formula & symmetry & case & theory & result \\
\hline
Ni$_2$Ga$_2$Al & P$\bar{3}$m1, No. 164 & -0.5% biaxial strain in the (0001) plane & HSE & calculated bandgap energy 0.00 eV \\
ordered Ga$_2$S$_{0.5}$Se$_{1.5}$Te & R3m, No. 160 & - & r²SCAN & electronic density of states near the Fermi level (within about 0.2 eV) 0.244 states/eV per atom \\
La$_2$AuAg$_3$ & Pmm2, No. 25 & - & DFT-LDA & calculated bandgap energy 0.00 eV \\
Ba3Sn2O7 & Cmmm & +2% biaxial strain in the (001) plane & r²SCAN & volume 16.3 Å^3/atom \\